Computed values

Sr3Bi2Se4Te2 (space group R-3m)
functional: r²SCAN+D3(BJ)
electron band mass: 0.21 m_e

W3ReS8 (space group P-6m2)
functional: r²SCAN
mean density of states in a window of roughly ±0.4 eV centred on EF: 0.265 states/eV per atom